Simulation summary

formula & method & net moment [μB/atom] \\
\hline
ZrNiAl-type RuScSi & r2SCAN & 0.00 \\